Simulation summary

[hybrid DFT (HSE06)] Cs3Mo2O8H (C2/m, #12): theoretical least direct gap = 5.89 eV, theoretical band gap with spin-orbit coupling = 5.82 eV
[r2SCAN+rVV10] RbTaCl6 (C2/c, #15): distance to the next valence band = 0.00 eV
[DFT (r2SCAN)] Y2MnRu3 (R-3m, #166): colour CIELAB (L*) = 84, colour CIELAB (a*) = -1, colour CIELAB (b*) = 5, colour CIELAB (C*) = 5
[r2SCAN with spin–orbit coupling] Fr2Ga2SeS3 (P1): valence spin splitting = 49 meV, valence spin splitting coefficient α = 0.43 eV Å, conduction spin splitting = 0.00 meV